Computed values

Q: What does rev-vdW-DF2//r2SCAN+rVV10 give for the etch reaction ZrF4(s) + Hhfac(g) → ZrF3(hfac)(g) + HF(g) of ZrF4(s) (C2/c) (remark: only r2SCAN+rVV10 has a lab check's verdict)?
A: The energy of the overall reaction per atom removed is 1.91 eV.

Task: estimate the transition-state theory on ωB97M(2)//PBE0-D3(BJ) result for the gas-phase reaction Hf(NHMe)4 → HfH(NHMe)3 + HN=CH2 (remark: not checked against measurements; the saddle lies below the separated products).
Answer: log10[k∞(200 °C)/s⁻¹] -6.8, log10[k∞(300 °C)/s⁻¹] -3.4 and log10[k∞(400 °C)/s⁻¹] -1.0

Task: estimate the one-shot HSE06 on r2SCAN+rVV10 orbitals and geometries result for a free-standing (101) film of 5 cation layers cut from tetragonal (P42/nmc) HfO2 (indexed on a 3.6 × 3.6 × 5.2 Å cell, with 2 H2O taken up on each face per 45 Å² cell) (remark: not checked against measurements; it may have no barrier to the lower form; sensitive to the arrangement of H; only metastable; the k-mesh can miss a band edge).
Answer: χ (bulk CBM, two-surface average) 1.73 eV

Task: estimate the ωB97X-D3(BJ) result for gas-phase ligand exchange between MoO2Br2 and AlCl3 to form MoO2BrCl and AlBrCl2.
Answer: length of the newly formed Mo–Cl bond in the first product 2.24 Å, Mayer bond order (MBO) of the newly formed Mo–Cl bond in the first product 1.00, Mo Hirshfeld charge (first product) 0.86 e, Al-Br distance (new bond, second product) 2.22 Å, BO_Mayer(Al–Br) of the new bond in product 2 1.27 and Hirshfeld charge of the aluminum atom in the second product 0.51 e